diiridium phosphide contact on cadmium telluride (110) / r2SCAN with HSE06 band edges (remark: this method failed its lab check) / electron Schottky barrier: 0.34 eV / hole Schottky barrier: 0.90 eV